{"compound": "antipolar Pbca HfO₂ (001) slab in vacuum (4 cation layers)", "system": "indices based on a 10.0 × 5.2 × 5.0 Å unit cell, bare surfaces", "method": "r2SCAN+rVV10", "remark": "not checked against measurements", "mean bond length of O bound to 2 cations (at the surface) [Å]": 1.98, "mean Bader charge of O bound to 2 cations (at the surface) [e]": -1.27, "mean bond length of O bound to 3 cations (at the surface) [Å]": 2.10, "mean Bader charge of O bound to 3 cations (at the surface) [e]": -1.30}
{"compound": "a-InGaZnO₄", "system": "reaction Zn-O + HF → Zn-F + H-O of one molecule with one Zn-O bond, one typical site, d(Zn–O) = 1.99 Å, ∠Zn–O–X = 107°, 108° and 126° to this bond, attacked Zn coordination 4 O, leaving O coordination 3 Zn + 1 In", "method": "r2SCAN+rVV10", "remark": "a learned potential made the glass; other bonds change too; the molecule falls apart with no barrier", "zero-point correction to the reaction energy (from the free gas and the empty glass) [eV]": 0.12}
{"compound": "low-cristobalite SiO₂ (101) facet terminated by single silanols at 4.9/nm²", "system": "C atom (in a molecule with no bond to the surface; bonded to 2 H, C and Ru; one of 2 alike) of intact adsorbed (2,4-dimethylpentadienyl)(ethylcyclopentadienyl)ruthenium, surface coverage 0.61 nm⁻²", "method": "r2SCAN ΔSCF on r2SCAN+rVV10 geometries", "remark": "its lab check passed, but had no case like this", "core-level C 1s binding energy (from the vacuum level of the adsorbate-free surface, calibrated to one measured line) [eV]": 289.14}
{"compound": "SiH₃OC(CF₃)(CHC(CF₃)(O))/Rh(211)", "method": "optB88-vdW//rev-vdW-DF2", "remark": "the same calculation in rev-vdW-DF2 missed its lab check on binding energies; some starts fell apart, so it may be short-lived", "harmonic free energy of adsorption at 10 Pa (200 °C) [eV]": -1.05, "harmonic free energy of adsorption at 10 Pa (300 °C) [eV]": -0.74, "harmonic free energy of adsorption at 10 Pa (400 °C) [eV]": -0.43}
{"compound": "Si", "system": "Sc(Si), lowest-energy configuration for each charge state", "method": "DD-r2SCAN", "transition level above valence band (+1/0) [eV]": 0.17, "pressure coefficient of the transition level's height above the valence band (+1/0) [meV/GPa]": 49, "pressure coefficient of the transition level's depth below the conduction band (+1/0) [meV/GPa]": -66}
{"compound": "Al₂Au", "space_group": "Fm3̄m", "system": "Alᵢ, most favourable hollow-site position identified, excluding dumbbell configurations", "method": "PBEsol + dilute-defect thermodynamics", "remark": "not checked against measurements", "effective (Arrhenius) formation energy at 300 °C (stoichiometric crystal) [eV]": 1.31, "effective (Arrhenius) formation energy at 300 °C (0.2 at.% excess Al) [eV]": 0.87, "effective (Arrhenius) formation energy at 300 °C (0.2 at.% excess Au) [eV]": 1.76}
{"compound": "gas-phase dissociative ionization e⁻ + SiCl2(OSiMe3) → SiCl2⁺ + OSiMe3 + 2 e⁻", "method": "ωB97M-V//ωB97X-D3(BJ)", "remark": "not checked against measurements", "thermochemical threshold energy at 0 K [eV]": 13.34}
{"compound": "ZrCl4 adsorbed on bare wurtzite ZnO(10-10)", "system": "coverage 0.75 per nm², intact", "method": "RPBE-D3//r2SCAN+rVV10", "remark": "not checked against measurements", "adsorption energy (negative if bound) [eV]": -3.49}
{"compound": "the reaction N2H4* → 2 NH2* on Ru(0001) precovered with 1.3 (EtCp) per nm²", "system": "1.59 nm² cell", "method": "harmonic transition-state theory on rev-vdW-DF2", "remark": "this method missed its lab check on clean surfaces' barriers", "log10 of the forward rate constant in s⁻¹ (200 °C)": 10.3, "log10 of the forward rate constant in s⁻¹ (300 °C)": 10.8, "log10 of the forward rate constant in s⁻¹ (400 °C)": 11.2, "log10 of the backward rate constant in s⁻¹ (300 °C, per site at unit coverages)": -4.7}
{"compound": "Mo-site-doped 2H-MoS₂ (P63/mmc) with an atomic ratio V/(Mo + V) of 2% (3.7×10²⁰ cm⁻³)", "system": "bulk layered structure, periodically repeated neutral impurities, r2SCAN+rVV10 lattice of the pure host, spin-orbit coupling not included", "method": "LAK on r2SCAN+rVV10 geometries", "remark": "the same calculation in HSE06 missed its lab check", "optical effective mass of the holes [m_e]": 0.801, "unscreened plasma energy [eV]": 0.797}
{"compound": "two-atom system of uncharged H and Os in free space", "system": "lowest state found, classical two-body scattering using the repulsive portion of V(R), COM collision energy", "method": "scalar-relativistic ωB97M-V", "remark": "not checked against measurements", "momentum-transfer cross section (at 100 eV) [Å²]": 1.18, "momentum-transfer cross section (at 300 eV) [Å²]": 0.589, "momentum-transfer cross section (at 1000 eV) [Å²]": 0.229, "momentum-transfer cross section (at 3000 eV) [Å²]": 0.0848}
{"compound": "the reaction N2H4* → NH2NH* + H* on Mo(110) precovered with 7.1 NH per nm²", "system": "1.12 nm² cell", "method": "harmonic transition-state theory on RPBE//rev-vdW-DF2", "remark": "the layer has a lower arrangement that the search missed; the layer rearranges into a higher form than its reference, and a lower one may exist; the search may have missed a lower arrangement of the layer; any barrier to entering the layer is left out", "log10 of the reaction probability per collision from the gas (300 °C, if the layer doesn't block it)": -8.6}
{"compound": "brookite TiO₂ supercell of 8 formula units with 2 Ti replaced by Al and 1 O removed", "system": "lowest in energy of the arrangements tried, cell shape and volume relaxed", "method": "LDA", "remark": "the same calculation in r2SCAN+rVV10 missed its lab check; a lower form of the rutile cell exists; a lower form of the brookite cell exists; these methods wrongly put other TiO2 phases below rutile; the brookite cell's phonons weren't tested", "energy relative to the rutile phase [meV per formula unit]": -28.2}
{"compound": "clean (110)-oriented NiAl surface", "system": "Cl atom (bonded to Mo, and to Al of the surface; Cl-Mo 2.68 Å, Cl-surface Al 2.25 Å) of intact adsorbed MoOCl4, surface coverage 1.08 nm⁻²", "method": "RPBE ΔSCF on r2SCAN+rVV10 geometries", "remark": "not checked against measurements; may be in another magnetic state; at best metastable, as a reacted form is lower", "core-level Cl 2p3/2 binding-energy shift (relative to Cl bonded to Mo in gaseous MoOCl4, after adding the adsorbate-free surface's work function) [eV]": -2.73}
{"compound": "the gas-phase dissociation RuI2(CO)4 → RuI2(CO)3 + CO", "method": "B2GP-PLYP-D3(BJ)//ωB97X-D3(BJ)", "remark": "not checked against measurements", "bond dissociation energy at 0 K [eV]": 1.39}
{"compound": "hydroxylated (0001) surface of α-Al₂O₃ with a bridging OH density of 15.3 nm⁻²", "system": "Hf atom (bonded to 4 O, and to O of the surface) of intact adsorbed Hf(OEt)4, surface coverage 0.73 nm⁻²", "method": "HSE06 ΔSCF on r2SCAN+rVV10 geometries", "remark": "not checked against measurements; less sure for a transition metal in a compound", "core-level Hf 4f7/2 binding-energy shift (relative to Hf bonded to 4 O in gaseous Hf(OEt)4) [eV]": -0.50}